DFT results

With r2SCAN+U, we obtain for the (10-13) facet of ordered Ba0.5Sr0.5Fe2O4 in P-31m, #162 (remark: may be polar) a surface energy of 1.13 J/m2.

Calculations on the (211) surface of Ag2MgSiTe4 in I-4 with DFT-r2SCAN yield a surface energy of 0.36 J/m2.